Calculations on a single Ru adatom on the Cu(100) surface whose outermost layer is one-quarter Al with transition-state theory on PBEsol with r2SCAN+rVV10's prefactor (remark: not checked against measurements; the added element's arrangement is assumed) yield a site-to-site jump frequency per path along the easiest direction at 25 °C of 0.00032 s⁻¹, a site-to-site jump frequency per path along the easiest direction at 100 °C of 0.53 s⁻¹, a site-to-site jump frequency per path along the easiest direction at 250 °C of 2500 s⁻¹ and a site-to-site jump frequency per path along the easiest direction at 400 °C of 270000 s⁻¹.
With transition-state theory on r2SCAN+rVV10, we obtain for a single Cu adatom on the Ru(0001) surface whose outermost layer is one-quarter W (remark: not checked against measurements; the added element's arrangement is assumed; only a scale, as the barrier is under 3 kT) a site-to-site jump frequency per path along the easiest direction at 400 °C of 1.3e+11 s⁻¹.
With transition-state theory on PBEsol, we obtain for a single Mo adatom on two layers of pseudomorphic Cu on Rh(111) (remark: not checked against measurements; the adatom is metastable, as it's lower once it enters or rearranges the surface; a lower route may have been missed; functionals disagree on its spin; the added element's arrangement is assumed) a site-to-site jump frequency per path along the easiest direction at 25 °C of 7e+10 s⁻¹ and a site-to-site jump frequency per path along the easiest direction at 100 °C of 1.8e+11 s⁻¹.
Calculations on a single Mo adatom on two layers of pseudomorphic Pt on Ir(111) with transition-state theory on RPBE with r2SCAN+rVV10's prefactor (remark: not checked against measurements; functionals disagree on its spin; the added element's arrangement is assumed) yield a site-to-site jump frequency per path along the easiest direction at 25 °C of 6.8e+09 s⁻¹, a site-to-site jump frequency per path along the easiest direction at 100 °C of 2.3e+10 s⁻¹ and a site-to-site jump frequency per path along the easiest direction at 250 °C of 8.8e+10 s⁻¹.